First-principles data

[hybrid DFT (HSE06)] monoclinic HfO2 in P21/c, N on O's site next to interstitial Cu, charge +1, spin 1/2, on the O site with 3 Hf at a mean 2.08 Å, about C1 symmetry, nucleus: Cu with 1 N at 1.90 Å, 3 O at 1.94 to 1.95 Å and 2 Hf at 2.52 to 2.54 Å, part of the defect and with the most spin (remark: transition-metal guests' couplings missed their lab check; the orbital term is left out, and may be large): axial hyperfine parameter b of copper-63 (A∥ = a_iso + 2b) = -233 MHz
[r2SCAN ΔSCF on r2SCAN+rVV10 geometries] bare W(110) surface, surface W atom (bonded to 10 W, and to W of the adsorbate; level with the adsorbate-free surface's top heavy atom; one of 2 alike) beside reacted WOCl4 (split into ClOW (on W) and 3 × Cl (on W)), at a coverage of 0.88/nm² (remark: its lab check passed, but had no case like this; other products may be lower): EB(W 4f7/2) (EF = 0, calibrated to one experimental line) = 31.00 eV, W 4f7/2 binding energy shift relative to the substrate peak = -0.39 eV, initial-state contribution to the W 4f7/2 core-level shift relative to the substrate peak = -0.36 eV, final-state component of the W 4f7/2 CLS (referenced to the substrate line) = -0.03 eV